Computed values

[HSE12] europium dicarbide (I4/mmm), +3% (001) biaxial strain: highest spin moment of any atom = 6.904 Bohr magnetons, strain energy = 10.93 meV per atom, avg. in-plane stress (+ = tension) = 2.915 GPa
[DFT-HSE06] calcium lanthanum ruthenium oxide Ca2LaRuO6 (P-1), lattice fixed to that of Ba2LaRuO6: highest spin moment of any atom = 1.974 Bohr magnetons
[DFT-r2SCAN] barium vanadium oxide Ba2V3O9 (P21), [001] axis strained uniaxially by +2.25%: highest spin moment of any atom = 0.770 Bohr magnetons
[r²SCAN+D3(BJ)] calcium vanadium oxide Ca5VO6 (C2/m), +2% [010] uniaxial strain, lateral dimensions fixed (remark: not the ground state): highest spin moment of any atom = 2.425 Bohr magnetons